{"formula": "SrF2 (110) [Fm-3m]/InP (110) [F-43m] heterointerface", "xc": "r2SCAN+rVV10 with HSE06 band edges", "ΔE_v (SrF2 relative to InP) [eV]": -5.02, "ΔE_c (SrF2 relative to InP) [eV]": 2.67, "measured": "the interface of SrF2 with InP: valence band offset 6.4 eV (in size, (001) face, photoemission), conduction band offset 3.46 eV (in size, (001) face, photoemission)"}
{"formula": "GeO2 (100) [P42/mnm]/AlTaO4 (010) [Pbcn] heterointerface, fit 2", "xc": "r2SCAN+rVV10 with HSE06 band edges", "ΔE_v (GeO2 relative to AlTaO4) [eV]": -1.48, "ΔE_c (GeO2 relative to AlTaO4) [eV]": -2.71}
{"formula": "InGaSb2 (100) [P-4m2] [zincblende (110)]/GeSe (100) [Pnma] heterointerface", "xc": "r2SCAN+rVV10 with HSE06 band edges", "ΔE_v (InGaSb2 relative to GeSe) [eV]": 0.316, "ΔE_c (InGaSb2 relative to GeSe) [eV]": -0.904}
{"formula": "ErNiSb (110) [F-43m]/Si (110) [Fd-3m] heterointerface", "xc": "r2SCAN+rVV10 with HSE06 band edges", "remark": "4f levels left out", "ΔE_v (ErNiSb relative to Si) [eV]": 0.316, "ΔE_c (ErNiSb relative to Si) [eV]": -0.402}
{"formula": "Ibam Ba2ZnSb2(010) on P63mc CdSe(11-20)", "xc": "r2SCAN+rVV10 with HSE06 band edges", "ΔE_v (Ba2ZnSb2 relative to CdSe) [eV]": 0.601, "ΔE_c (Ba2ZnSb2 relative to CdSe) [eV]": -0.241}
{"formula": "Pmc21 AlInN2(100) [wurtzite (11-20)] on P63/mmc MoSe2(0001)", "xc": "r2SCAN+rVV10 with HSE06 band edges", "ΔE_v (AlInN2 relative to MoSe2) [eV]": -0.263, "ΔE_c (AlInN2 relative to MoSe2) [eV]": 0.851}
{"formula": "MgI2 (01-11) [P-3m1]/BaTiO3 (100) [P4mm] heterointerface", "xc": "r2SCAN+rVV10 with HSE06 band edges", "ΔE_v (MgI2 relative to BaTiO3) [eV]": 2.02, "ΔE_c (MgI2 relative to BaTiO3) [eV]": 2.87}
{"formula": "ZnS (10-10) [P63mc] [4H polytype]/GeTe (111) [Fm-3m] heterointerface", "xc": "r2SCAN+rVV10 with HSE06 band edges", "ΔE_v (ZnS relative to GeTe) [eV]": -1.70, "ΔE_c (ZnS relative to GeTe) [eV]": 1.46}
{"formula": "Si (100) [Fd-3m]/Ga2O3 (100) [C2/m] heterointerface", "xc": "r2SCAN+rVV10 with HSE06 band edges", "ΔE_v (Si relative to Ga2O3) [eV]": 3.35, "ΔE_c (Si relative to Ga2O3) [eV]": 0.294, "measured": "the interface of Si with Ga2O3 (amorphous): valence band offset 3.5 eV (Si's edge is the higher, amorphous Ga2O3, by PLD, XPS Kraut method), conduction band offset 0.2 eV (Ga2O3's edge is the higher, amorphous Ga2O3, by PLD, XPS Kraut method)"}
{"formula": "RbNdS2 (0001) [R-3m]/GaAs (111)B [F-43m] heterointerface", "xc": "r2SCAN+rVV10 with HSE06 band edges", "remark": "4f levels left out", "ΔE_v (RbNdS2 relative to GaAs) [eV]": -0.188, "ΔE_c (RbNdS2 relative to GaAs) [eV]": 1.58}
{"formula": "GeSe (001) [Pnma]/GdNbO4 (010) [C2/c] heterointerface", "xc": "r2SCAN+rVV10 with HSE06 band edges", "remark": "4f levels left out", "ΔE_v (GeSe relative to GdNbO4) [eV]": 3.32, "ΔE_c (GeSe relative to GdNbO4) [eV]": -0.530}
{"formula": "GaF3 (0001) [R-3c]/SiC2N4 (111) [Pn-3m] heterointerface", "xc": "r2SCAN+rVV10 with HSE06 band edges", "ΔE_v (GaF3 relative to SiC2N4) [eV]": -5.18, "ΔE_c (GaF3 relative to SiC2N4) [eV]": -2.98}